{"compound": "CoPtNi2Si5", "space_group": "Imm2", "method": "hybrid DFT (HSE06)", "density of states within about 0.2 eV of the Fermi level [states/eV per atom]": 0.269}
{"compound": "Ni2Mo2Si3Ge", "space_group": "P4mm", "method": "AM05", "density of states within about 0.2 eV of the Fermi level [states/eV per atom]": 0.714}